Relaxed structures from a DFT study of these cases:
- Ta in place of one Mo atom in the top plane of the Mo(111) surface
- Ta in place of one Mo atom 0.7 Å below the Mo(111) surface
- Ta in place of one Mo atom 2.5 Å below the Mo(111) surface
- Ta in place of one Mo atom 5.2 Å below the Mo(111) surface

They can include metastable forms, forms that only their symmetry keeps from distorting, and reference structures, such as a clean host or a free molecule. Many lattices were held, and may come from another functional. Learned potentials proposed many of the starting structures, and made any amorphous part.

A slab (35 Mo and 1 Ta atoms), relaxed in rev-vdW-DF2 with the first 9 atoms held:
36
Lattice="7.7127 0 0 -3.8564 6.6794 0 0 0 23.5" pbc="T T F"
Mo 2.571 0 5.5
Mo -1.286 2.227 5.5
Mo 2.571 4.453 5.5
Mo 5.142 0 6.409
Mo 1.286 2.227 6.409
Mo -2.571 4.453 6.409
Mo 0 0 7.318
Mo 3.856 2.227 7.318
Mo 0 4.453 7.318
Mo 2.572 0.001 8.078
Mo 6.426 2.226 8.078
Mo 2.572 4.452 8.078
Mo 5.14 0.003 9.047
Mo 1.289 2.226 9.047
Mo 5.14 4.45 9.047
Mo 0 0 9.961
Mo 3.856 2.226 9.964
Mo 0 4.453 9.961
Mo -1.281 2.226 10.884
Mo 2.569 4.457 10.883
Mo -1.288 6.676 10.884
Mo 1.282 2.227 11.806
Mo -2.569 4.456 11.806
Mo 1.287 6.676 11.806
Mo 0 0 12.702
Mo 3.856 2.227 12.683
Mo 0 4.453 12.702
Mo 2.576 0.01 13.705
Mo 6.416 2.227 13.705
Mo 2.576 4.444 13.705
Mo 1.262 2.227 14.422
Mo -2.56 4.473 14.421
Mo 1.297 6.66 14.422
Mo 0 0 15.161
Ta 3.856 2.227 15.233
Mo 0 4.453 15.161

A slab (35 Mo and 1 Ta atoms), relaxed in rev-vdW-DF2 with the first 9 atoms held:
36
Lattice="7.7127 0 0 -3.8564 6.6794 0 0 0 23.5" pbc="T T F"
Mo 2.571 0 5.5
Mo -1.286 2.227 5.5
Mo 2.571 4.453 5.5
Mo 5.142 0 6.409
Mo 1.286 2.227 6.409
Mo -2.571 4.453 6.409
Mo 0 0 7.318
Mo 3.856 2.227 7.318
Mo 0 4.453 7.318
Mo 2.571 0 8.075
Mo -1.286 2.226 8.075
Mo 2.571 4.453 8.075
Mo 1.285 2.227 9.047
Mo -2.571 4.453 9.047
Mo 5.142 0 9.054
Mo 0 0 9.961
Mo 3.856 2.227 9.96
Mo 0 4.453 9.96
Mo 2.572 0 10.883
Mo 6.427 2.225 10.883
Mo 2.57 4.454 10.883
Mo 5.142 0 11.801
Mo 1.285 2.227 11.794
Mo -2.571 4.453 11.794
Mo 0.002 0 12.72
Mo 3.855 2.229 12.72
Mo -0.001 4.451 12.72
Mo 2.583 0 13.659
Mo 6.421 2.216 13.659
Mo 2.564 4.464 13.658
Mo 1.285 2.227 14.419
Mo -2.571 4.453 14.419
Ta 5.141 0 14.503
Mo 0.085 0 15.184
Mo 3.813 2.3 15.184
Mo -0.043 4.379 15.184

A slab (35 Mo and 1 Ta atoms), relaxed in rev-vdW-DF2 with the first 9 atoms held:
36
Lattice="7.7127 0 0 -3.8564 6.6794 0 0 0 23.5" pbc="T T F"
Mo 2.571 0 5.5
Mo -1.286 2.227 5.5
Mo 2.571 4.453 5.5
Mo 5.142 0 6.409
Mo 1.286 2.227 6.409
Mo -2.571 4.453 6.409
Mo 0 0 7.318
Mo 3.856 2.227 7.318
Mo 0 4.453 7.318
Mo 2.57 0.001 8.075
Mo 6.427 2.225 8.075
Mo 2.572 4.453 8.075
Mo 1.285 2.227 9.049
Mo -2.57 4.453 9.049
Mo 1.285 6.678 9.049
Mo 0 0 9.959
Mo 3.856 2.227 9.959
Mo 0 4.453 9.953
Mo 2.565 0.009 10.89
Mo 6.422 2.217 10.89
Mo 2.582 4.453 10.89
Mo 5.153 0.019 11.804
Mo 1.296 2.207 11.804
Mo 5.12 4.453 11.804
Mo 0 0 12.722
Mo 3.856 2.226 12.723
Ta 0 4.453 12.694
Mo 2.569 0.004 13.718
Mo 6.425 2.223 13.718
Mo 2.575 4.453 13.718
Mo 1.283 2.23 14.447
Mo -2.566 4.453 14.447
Mo 1.283 6.675 14.447
Mo 0 0 15.175
Mo 3.856 2.226 15.175
Mo 0 4.453 15.23

A slab (35 Mo and 1 Ta atoms), relaxed in rev-vdW-DF2 with the first 9 atoms held:
36
Lattice="7.7127 0 0 -3.8564 6.6794 0 0 0 23.5" pbc="T T F"
Mo 2.571 0 5.5
Mo -1.286 2.227 5.5
Mo 2.571 4.453 5.5
Mo 5.142 0 6.409
Mo 1.286 2.227 6.409
Mo -2.571 4.453 6.409
Mo 0 0 7.318
Mo 3.856 2.227 7.318
Mo 0 4.453 7.318
Mo -1.283 2.226 8.08
Mo 2.57 4.455 8.08
Mo -1.287 6.677 8.08
Mo 1.27 2.226 9.051
Mo -2.563 4.466 9.051
Mo 1.293 6.666 9.051
Mo 0 0 9.978
Ta 3.856 2.227 9.985
Mo 0 4.453 9.978
Mo -1.265 2.226 10.912
Mo 2.56 4.471 10.912
Mo -1.296 6.661 10.912
Mo 1.28 2.227 11.834
Mo -2.568 4.457 11.834
Mo 1.288 6.675 11.834
Mo 0 0 12.737
Mo 3.856 2.226 12.742
Mo 0 4.453 12.737
Mo 2.573 0.003 13.73
Mo 6.424 2.227 13.73
Mo 2.573 4.45 13.73
Mo 5.142 0 14.46
Mo 1.285 2.227 14.46
Mo -2.571 4.453 14.46
Mo 0 0 15.188
Mo 3.857 2.226 15.197
Mo 0 4.453 15.188
